1. ordered Mg$_{0.5}$Hg$_{0.5}$Cl$_2$ [P$\bar{4}$m2]: PBE+D3(BJ) mean electron effective mass 0.57 m_e